Calculated properties

Compound, Space group, Case, Theory, Remark, Electron effective mass m* [m0]
CaHfO6SrTi, #216, -, GGA-PBEsol, -, 0.59
lanthanum lutetium scandium oxide (LaLuSc2O6), #164, -, LDA, -, 0.91
tungsten molybdenum selenide (W3MoSe8), #25, "(010) biaxial strain, ε = +1.5%", GGA-PBE, doubtful, 0.76
Ge2Si, #119, "(110) biaxial strain, ε = -2%", rev-vdW-DF2, doubtful, 0.26
barium strontium titanium oxide (Ba2SrTi3O9), #99, -, GGA-PBE, -, 0.64
Br2GeI2Sn, #160, -2.4% uniaxial strain parallel to [1-100], GGA-PBE, -, 0.36
InSb3Se6, #160, -, r²SCAN, doubtful: the gap is so narrow that the bands may be inverted, 0.17
TaNO, C2/m, -, SCAN, -, 1.20
O13P2Pb4Sn2, #44, -, GGA-PBEsol, -, 0.23
delafossite CuTaN2, R-3m, +1.6% biaxial strain in the (10-10) plane, r²SCAN, doubtful, 0.37
lead titanium tin oxide (Pb3Ti2SnO9), #8, "(001) biaxial strain, ε = -0.75%", GGA-PBE, doubtful, 0.87
AlAs3Ga3P, #38, -1.6% uniaxial strain parallel to [010], GLLB-SC, -, 0.08